Computed values

Formula  Symmetry  System  Functional  Remark  Result
RbCO  I4/mmm  -  HSE06  -  theoretical smallest direct gap 3.576 eV; median energy of the optical transitions 10.67 eV
Ti₆AlSn  Pmm2  -  PET-OMAD-S (machine-learned potential)  -  energy of formation -0.30 eV per atom
WNi₄Al₃  I4/mmm  under uniaxial strain of -2% in the [001] direction  r²SCAN  -  mean transverse strain 0.779 %
SrPtP₆  C2/m  -  MS2  doubtful: it includes the strain energy of another functional's geometry  energy of formation -0.46 eV per atom
ScSb₃Se₄Te₂  Cm  -  HSE06+D3  -  volume 29.1 Å³ per atom
NbTa₃C₂  C2/m  -  r²SCAN  -  energy of formation -0.70 eV per atom
Pb2ZnWO6  Fm-3m  -  GGA-PBEsol  -  shear modulus (Hill average) 50.10 GPa; Young's modulus (Hill average) 135.8 GPa; elastic constant C11 214.3 GPa; elastic constant C12 126.7 GPa; elastic constant C44 54.78 GPa
LaY₂RhPd₂Al₃  Amm2  under uniaxial strain of +1.5% in the [001] direction  r²SCAN  -  lattice constant a 4.000 Å; lattice constant b 12.48 Å; lattice constant c 7.356 Å; density 6.449 g/cm³; mean distance to the nearest neighbour 2.754 Å; shortest distance from La to its first shell of neighbours 2.979 Å